Computed values

Within r2SCAN-L, NbRuRhAl in I-4m2, #119 (on the lattice of NbRuNiAl) is found to have a mean density of states in a window of roughly ±0.2 eV centred on EF of 0.352 states/eV per atom and an average electron speed at the Fermi level of 5.693 10⁵ m/s.

Within MACE-MPA-0+D3(BJ) (machine-learned potential), InGa3Te3S in P3m1 (at 1 GPa) is found to have a lowest optical phonon frequency at Γ (imaginary shown as negative) of 24.77 cm^-1.